low-density a-InGaZnO4 (ρ = 5.53 g/cm³), Ga atom (bonded to 4 O; 2.08 Å from the defect) at an O vacancy (charge +2; the missing O was bonded to 1 In, 2 Ga and 1 Zn; nearest metals Ga at 2.1 Å, Ga at 2.2 Å, In at 2.5 Å, Zn at 2.8 Å and Ga at 3.7 Å) by HSE06 on r2SCAN geometries (remark: such values missed their lab check; a learned potential made the glass) → quadrupole coupling C_Q of ⁷¹Ga 25.7 MHz